According to r2SCAN+rVV10, CsBSe3 (#14) has a computed smallest direct gap of 2.06 eV.

According to r2SCAN, LiAg (#141) has a maximum ρλ over the transport axes of 11.2 ×10⁻¹⁶ Ω m².